Simulation summary

r²SCAN run on Sr3PbSe4 in P4/mmm, biaxial ε∥ = +1%, (001) plane (remark: without LO-TO splitting) finished: maximum zone-center phonon frequency (no LO-TO splitting) = 161 cm-1